Computed values

Compound  Symmetry  Case  Theory  Remark  Result  experiment
NbNi$_3$ intermetallic  R-3m, rhombohedral  -  SOGGA11  -  density of states within about 0.4 eV of the Fermi energy 0.931 states/eV per atom; energy relative to the I4/mmm phase 32.99 meV per atom  -
Ca$_2$Ag intermetallic  I4/mmm, tetragonal  -  PET-OMAD-S (machine-learned potential)  -  lowest ω$_{opt}$(Γ) (< 0 if imaginary) 108.9 1/cm  -
Tl$_2$TeCl$_4$Br$_2$  I4/mmm, tetragonal  -  LAK  -  directionally averaged hole effective mass (harmonic mean) 1.554 m₀  -
PbGa2  I4/mmm  -  HSE  -  enthalpy of formation 0.10 eV per atom  -
Nb$_5$Ir$_7$ intermetallic  Pmm2, orthorhombic  -  r²SCAN  -  longest Ir–neighbour distance in the first coordination sphere 2.921 Å  -
barium aluminum titanium oxide BaAl$_2$TiO$_6$  R32, rhombohedral  -  MACE-MPA-0 (machine-learned potential)  -  enthalpy of formation -2.78 eV per atom  -
Co$_2$Ir$_4$GaAl intermetallic  P4/mmm, tetragonal  -  MACE-MPA-0 (machine-learned potential)  -  elastic tensor component C$_{44}$ 130.3 GPa; Hill-averaged Poisson ratio 0.380; polycrystalline P-wave velocity 4.782 km/s; polycrystalline transverse sound velocity 2.104 km/s; Debye temperature (elastic) 297.8 K  -
Co4Cu3  I4/mmm  -3% uniaxial strain along [100]  mBEEF  -  net magnetic moment μ 0.99 μB/atom  -
Fe$_6$CN$_2$  P-31m, trigonal  at 20 GPa  optB88-vdW  -  net magnetic moment μ 0.69 μB/atom  -
indium gallium antimonide In$_6$GaSb$_7$  R3, rhombohedral  -  r²SCAN  -  theoretical density 5.585 g/cm^3; avg. NN distance r$_{NN}$ 2.773 Å; unit-cell parameter a 12.15 Å; lattice constant c 11.25 Å; ⟨d⟩ from the Sb site to its 4 NNs 2.813 Å  -
Pb$_2$GeTe$_3$  Immm, orthorhombic  -  HSE  -  calculated minimum direct band gap 0.938 eV  -
BaAuSn3  I4mm  -3% biaxial strain in the (001) plane, other dimensions held  r²SCAN  -  density of states within about 0.2 eV of the Fermi energy 0.190 states/eV per atom; strain-induced change in total energy 22.71 meV per atom; average in-plane stress (tensile positive) -4.470 GPa  -
vanadium molybdenum silicide V$_4$MoSi$_3$  I4/mcm, tetragonal  -  GGA-PBEsol  -  calculated band-gap energy 0.00 eV  -
Hg$_5$S$_2$Se$_2$Te  C2/m, monoclinic  at the lattice parameters of Pb$_5$S$_2$Se$_2$Te  SOGGA  doubtful: a control may not isolate what it is meant to, or may not be quite as described  density of states within about 0.2 eV of the Fermi energy 0.216 states/eV per atom  -
Y$_3$IrZn$_2$ intermetallic  P4/mmm, tetragonal  -  MS-B86bl  -  enthalpy of formation -0.51 eV per atom  -
InB$_4$Sb$_5$  Imm2, orthorhombic  -  r²SCAN  -  density of states within about 0.2 eV of the Fermi energy 0.074 states/eV per atom  -
VMo$_3$Se$_6$Te$_2$  P3m1, trigonal  -  r2SCAN+D3(BJ)  -  enthalpy of formation -0.64 eV per atom  -
SrMg$_3$SiN$_4$  Cm, monoclinic  -  GGA-PBEsol  -  electron effective mass 0.30 m₀  -
C$_{26}$H$_{26}$Br$_2$N$_2$Te$_3$  P-1, triclinic  -  OFR2  doubtful: it includes the strain energy of another functional's geometry  enthalpy of formation 0.03 eV per atom  -
PtSSe  P3m1, trigonal  -1% axial strain in the [11-20] direction  r2SCAN+D3(BJ)  -  average strain perpendicular to the loading direction 0.542 %  -
magnesium mercury sulfide MgHg$_3$S$_4$  C2/m, monoclinic  -  SG4  doubtful  electron effective mass 0.44 m₀  -
Y2Se3  P-3m1  -  GGA-PBEsol  -  theoretical density 5.337 g/cm^3; avg. NN distance r$_{NN}$ 2.822 Å; unit-cell parameter a 4.458 Å; lattice constant c 7.497 Å; average distance from the Se site to its first coordination shell 2.945 Å  Y2Se3 (Fddd): density 5.13 g/cm³
Mn2Co3NiAu2N  Fmm2  -2.25% biaxial strain in the (001) plane, other dimensions held  HSE  -  calculated band-gap energy 0.00 eV  -
lanthanum cobalt germanide LaCoGe  P4/nmm, tetragonal  at the lattice parameters of LaCoSi  GGA-PBEsol  -  net magnetic moment μ 0.07 μB/atom  -
In$_4$AlPAs$_4$  Cm, monoclinic  -  r²SCAN  -  volume 26.6 Å³ per atom  -
BaSrGa2F10  Imm2  -  r2SCANh  -  calculated band-gap energy 7.04 eV  -
C$_5$H$_{10}$N$_{10}$O$_2$  P-1, triclinic  -  LDA  -  calculated minimum direct band gap 3.159 eV  -
rubidium yttrium bismuth sulfide Rb$_2$YBiS$_4$  P2/m, monoclinic  -  GGA-PBEsol  -  electron effective mass 0.39 m₀  -
Mn$_5$SeTe$_4$  I-4m2, tetragonal  -  HSE  not the ground state  enthalpy of formation -0.76 eV per atom  -
Sc3Ag2  I4/mmm  -  HSE  without LO-TO splitting  maximum zone-center phonon frequency (no LO-TO splitting) 238 1/cm  -
BaLaPt intermetallic  P4/nmm, tetragonal  at the lattice parameters of BaCaPt  HSE  -  calculated band-gap energy 0.00 eV  -
zirconium vanadium molybdenum nitride ZrVMoN$_3$  I4mm, tetragonal  at the lattice parameters of ZrTiMoN$_3$  GGA-PBEsol  -  density of states within about 0.2 eV of the Fermi energy 0.669 states/eV per atom; degree of spin polarisation around E$_F$ 4.72 %; highest spin moment of any atom 0.329 μ_B  -